Calculated properties

NaBe₂Ni₇ScAl₁₂O₃₆ [P6̄, hexagonal] by r²SCAN -> mean atomic volume 9.3 Å³/atom
Ni₆Pd₈In [P3̄, trigonal] by r²SCAN -> crystallographic density D_x 10.73 g/cm3, formation energy ΔE_cp relative to the most competing phases 50 meV per atom, atomization energy per atom 4.30 eV/atom, density of states at the Fermi level 0.88 per eV per atom